compound & space group & system & theory & remark & result \\
\hline
amorphous oxide of In and Zn in the atomic ratio 1:2 & - & O atom (bonded to 1 In and 3 Zn; 3.82 Å from the defect) at interstitial H (charge -1; as H on metal; nearest metals Zn at 1.8 Å, In at 2.0 Å, Zn at 2.8 Å, Zn at 3.0 Å and In at 3.0 Å) & HSE06 on r²SCAN geometries & such values missed their lab check; a learned potential made the glass; usually not the lowest form at this charge & quadrupole coupling C_Q of ¹⁷O 3.03 MHz \\
reaction Zr(C2H5)CpCl2* → ZrCpCl2* + C2H5* on Al-terminated D023-ZrAl3(110) & - & - & harmonic transition-state theory on rev-vdW-DF2 & this method missed its lab check on barriers; a bond is so stretched that an adsorbate may be little more than its pieces & log10 of the forward rate constant in s⁻¹ (200 °C) 12.4; log10 of the forward rate constant in s⁻¹ (300 °C) 12.4; log10 of the forward rate constant in s⁻¹ (400 °C) 12.5 \\
Ga on one N site 2.4 Å below the N-terminated ε-TaN(10$\bar{1}$1) surface & - & - & r²SCAN+rVV10 on rescaled rev-vdW-DF2 geometries & the same calculation in rev-vdW-DF2 missed its lab check on pure metals & substitution energy (Ga taken from gaseous GaH3 minus 3/2 H2, N returned to gaseous NH3 minus 3/2 H2) 4.96 eV; segregation energy (from the like site 4.8 Å deep, negative if this site is favored) -0.86 eV \\
β-Si$_3$N$_4$(0001) with NH$_2$ and NH coverages of 6.0 and 6.0 nm⁻² & - & band of the antisymmetric Si-N stretch of NH bonded to two Si (one mode per cell) at the reacting site after the step N-H* + SiCl4 → N-SiCl3* + HCl, cell covering 1.5 square nanometres & rev-vdW-DF2 & such values missed their lab check in r2SCAN+rVV10; the product may have lower forms & harmonic wavenumber 1015 cm-1 \\
Si(111) with one F on each top Si atom & - & etch step (*Si)SiF3 + Cl(g) → *Si• + SiClF3(g) (Cl• breaking the last Si-Si back bond; once the site has reacted with 2 F2), simulation cell with a 1.15 nm² cross-section parallel to the surface & HSE06-D3(BJ)//r²SCAN+rVV10 with a CCSD(T) cluster correction & this method missed its lab check on barriers; an adsorbed atom starts beneath the surface; its electronic state is in doubt; semilocal DFT tends to lower or remove radicals' barriers; without the halogen atom's spin-orbit coupling & transition-state energy (relative to the separated reactants) 0.37 eV \\
InN (000$\bar{1}$) face covered with adsorbed hydrogen & - & reaction Al(CH3)3(g) + H* → Al(CH3)2* + CH4(g) (exchange with a surface group; the molecule's C atom bonds to the surface group's H atom, and the rest of the molecule stays on the surface) at a surface N atom, three out of four top-layer atoms carry H, 1.30 nm² simulation cell & r²SCAN+rVV10 & not checked against measurements & activation barrier (from the adsorbed state) 1.53 eV; transition-state energy (relative to the separated reactants) -0.91 eV; reverse barrier (from the adsorbed products) 0.51 eV \\
Zn_2/O-TiN(111) (full O layer on the next N sites) & - & unreacted with the surface & RPBE & the same calculation in r2SCAN+rVV10 missed its lab check; an idealized termination & energy of the heaped or upright form less the flat-lying form -0.11 eV \\
cubic rocksalt (B1) AlN with calcium and tin substituting 12.5% and 12.5% of the cations, respectively & - & σ = 0, single SQS configuration, Al$_{36}$Ca$_6$Sn$_6$N$_{48}$ & PBEsol & the same calculation in r2SCAN+rVV10 missed its lab check & energy relative to the wurtzite phase 261.7 meV per formula unit \\
gaseous NbOF3 & - & name: trifluorooxoniobium & binary-encounter-Bethe (BEB) theory on G0W0 levels//ωB97X-D3(BJ) & not checked against measurements & peak total electron-impact ionization cross section 8.77 Å²; electron energy at the peak of the ionization cross section 110 eV \\
bond-breaking step CH$_3$OH* → CH$_3$O* + hydrogen adatom on molybdenum (110) with a preadsorbed N(CH$_3$)$_2$ density of 4.5 nm⁻² & - & 1.12 nm² of surface per periodic cell & rev-vdW-DF2 & this method missed its lab check on clean surfaces' barriers; the layer rearranges into a higher form than its reference, and a lower one may exist; it binds differently on the clean surface & energy of the transition state less that on the clean surface, both relative to the gas 0.55 eV \\
layered hexagonal (held flat) Zn0.67Mg0.33O with Ti on 4.17% of the cation sites and compensating vacancies on 4.17% of the cation sites & - & stress-free, one quasi-random Zn28Mg16Ti2O48 cell & PBEsol & not checked against measurements & lattice constant a 3.440 Å; lattice constant c 4.371 Å \\
gas-phase abstraction pathway from SiH$_3$N(CH$_3$)$_2$ + NH$_2$ to SiH$_3$N(CH$_2$)(CH$_3$) + NH$_3$ & - & - & PW6B95-D3(BJ)//ωB97X-D3(BJ) & - & reaction enthalpy at 298 K -67.9 kJ/mol \\
oxygen vacancy near the a-Y$_2$O$_3$/a-SiO$_2$ interface & - & d = 0.2 Å from interface 1 into a-SiO$_2$, first shell 2 Si / 1 Y & r2SCAN & one site in one model; not converged with the cell's size; the same calculation in HSE06 missed its lab check & transition level above valence band of amorphous Y2O3 (+2/0) 0.62 eV \\
gas-phase dissociative ionization e⁻ + ReO(NMe2) → ReO + NMe2⁺ (rearranged) + 2 e⁻ & - & - & ωB97M-V//ωB97X-D3(BJ) & not checked against measurements; a ground state's spin is unsure; lacks the spin-orbit correction & thermochemical threshold energy at 0 K 9.63 eV \\
Ta & Im$\bar{3}$m & randomly placed Nb atoms on Ta sites, N$_{defects}$/N$_{sites}$ = 25.0/100 & PBEsol & - & root-mean-square displacement of the atoms from their lattice sites 0.02 Å; largest principal strain against the perfect crystal at equal volume (in any cell, uncertain by up to 2 points) 0.3 % \\
the reaction SiHCl3* → SiCl3* + H* on Ni-terminated δ-Ni2Si(100) (axes b < a < c) precovered with 13.4 Si per nm² & - & 1.05 nm² cell & rev-vdW-DF2 & not checked against measurements; the surface itself rearranges & reaction energy (each species adsorbed separately) -1.30 eV \\
bare, unpassivated amorphous Al$_2$O$_3$ & - & C atom (in C4H12NSi; bonded to 3 H and N; one of 2 alike) of reacted SiMe3(NMe2) (split into C4H12NSi (on Al and O) and CH3 (on Al)), coverage 0.90 × 10¹⁴ cm⁻² & PBEsol ΔSCF on r²SCAN+rVV10 geometries & its lab check passed, but had no case like this; one small patch, and a learned potential made the glass; other products may be lower & core-level C 1s binding energy (from the vacuum level of the adsorbate-free surface, calibrated to one measured line) 291.64 eV \\
bare W(110) & - & O atom (bonded to C, and to 2 W of the surface) of intact adsorbed RuCpEt(CO)2, coverage 0.88 per nm² & r²SCAN+rVV10 & - & bond length O-C 1.36 Å; shortest bond length O-W (to the surface) 2.18 Å; longest bond length O-W (to the surface) 2.24 Å; height above the adsorbate-free surface's top heavy atom 1.8 Å \\
TaN(001)/a-Al$_2$O$_3$/TaN(001) (+4.8 O/nm²) & - & O vacancy (2.0 Å into the amorphous Al2O3 from the electrode's outer plane; nearest its centre are Al at 2.0 Å, O at 2.1 Å and Ta at 2.2 Å) in a stack & PBEsol on r²SCAN geometries & atoms' shifts narrowly missed their lab check; one small model of the interface; the stack has a lower, rebuilt form; includes a wider rearrangement of the stack & initial-state Al 2p binding-energy shift caused by the defect (one atom 2.0 Å from the defect's centre) -0.26 eV; initial-state O 1s binding-energy shift caused by the defect (one atom 2.1 Å from the defect's centre) 0.53 eV; initial-state Ta 4f binding-energy shift caused by the defect (one atom 2.2 Å from the defect's centre) -0.18 eV; initial-state O 1s binding-energy shift caused by the defect (one atom 2.4 Å from the defect's centre) -0.38 eV; initial-state N 1s binding-energy shift caused by the defect (one atom 2.7 Å from the defect's centre) -0.11 eV; initial-state N 1s binding-energy shift caused by the defect (one atom 2.8 Å from the defect's centre) 0.17 eV \\
ZrN & Fm$\bar{3}$m & palladium at an interstitial site & RPBE on r²SCAN geometries & not checked against measurements; it pushes an atom of N off its site & solution energy (against bulk Pd) 7.87 eV \\
RhAl & Pm$\bar{3}$m & sulfur at an interstitial site, H$_2$S/H$_2$ atmosphere at 1 bar per gas, in the absence of compound formation & RPBE on rescaled r²SCAN geometries & not checked against measurements; the small cell strains the interstitial, raising its energy & log10 of the solubility in S atoms per host atom (100 °C) -75.7; log10 of the solubility in S atoms per host atom (400 °C) -42.9; log10 of the solubility in S atoms per host atom (800 °C) -27.6 \\
unsupported 6-cation-layer HfO$_2$ (001) slab cleaved from the monoclinic P21/c phase & - & 2×1 cell, bare, 1 Al on Hf sites and 1 F on O sites per 53 Å² cell, dopants in the middle layers & one-shot HSE06 on r²SCAN+rVV10 orbitals and geometries & not checked against measurements; the k-mesh can miss a band edge & ionisation energy (mean of both faces) 8.18 eV; electron affinity (mean of both faces) 2.79 eV; calculated band gap (counting any surface states) 5.4 eV \\
unfunctionalized (10$\bar{1}$0) face of ZnO in the wurtzite structure & - & surface Zn atom (bonded to 3 O, and to N of the adsorbate; level with the adsorbate-free surface's top heavy atom; one of 2 alike) beside the adsorbed product of the step ZrCp(NMe2)3 → Zr(C5H5)(NMe2)2* + NMe2*, coverage 0.75 × 10¹⁴ cm⁻² & r²SCAN ΔSCF on r²SCAN+rVV10 geometries & its lab check passed, but had no case like this; its calibration, in a metal, may not carry over; the product may have lower forms & core-level Zn 2p3/2 binding energy (from the vacuum level of the adsorbate-free surface, calibrated to one measured line) 1026.74 eV \\
amorphous oxide of In and Ga in the atomic ratio 1:2 & - & O atom (neighbours Ga at 1.85 Å (which has 4 O), Ga at 1.92 Å (4 O), In at 2.11 Å (5 O); 2.26 Å from the defect) at an O vacancy (charge +2; the missing O was bonded to 1 In and 2 Ga; nearest metals Ga at 2.0 Å, Ga at 2.3 Å, In at 2.5 Å, Ga at 2.9 Å and Ga at 3.1 Å) & r2SCAN & not checked against measurements; a learned potential made the glass; without the cell's charged background, about 0.2 eV higher per unit of positive charge; with the core hole its sign may differ & initial-state O 1s binding-energy shift (relative to its element's mean in the defect-free film) 0.53 eV; initial-state O 1s binding-energy shift (relative to the same atom without the defect) 1.03 eV \\